Calculated properties

| Crystal | Theory | Calculated band gap [eV] |
|---|---|---|
| auerbakhite (Tl₂MnAs₂S₅) | HSE06 | 2.36 |